Computed values

RPBE//rev-vdW-DF2 gives the reaction RuCp2* → Ru(Cp)* + (Cp)* on Ru(0001) precovered with 3.8 CO per nm² (surface cell area 1.59 nm²) (remark: the saddle is mainly another motion than the bond's breaking; the clean surface's value is doubtful) a transition-state energy relative to that on the clean surface, both referenced to the gas phase of 0.16 eV. rev-vdW-DF2 gives the reaction Rh(C2H4)2(acac)* → Rh(C2H4)2* + acac* on Rh(111) precovered with 6.4 CH3 per nm² (1.57 nm² cell, acac: acetylacetonate) (remark: this method missed its lab check on clean surfaces' barriers; the barrier may be too high, as the path starts above the reactants' lowest state; the saddle is mainly another motion than the bond's breaking; it binds differently on the clean surface) a transition-state energy relative to that on the clean surface, both referenced to the gas phase of 2.78 eV.